Simulation summary

We ran HSE06 on r²SCAN geometries on an O atom (bonded to 3 In; 3.18 Å from the defect) at interstitial H (charge -1; as a hydroxyl; nearest metals In at 2.6 Å, In at 2.6 Å, Ga at 2.7 Å, Ga at 2.8 Å and In at 2.8 Å) in amorphous InGaZnO4 of low density (5.24 g/cm³) (remark: such values missed their lab check; a learned potential made the glass; metals trap two of the electrons, and in HSE06 such forms are almost never as stable as charge +1) and found that its quadrupole coupling C_Q of ¹⁷O is 5.56 MHz.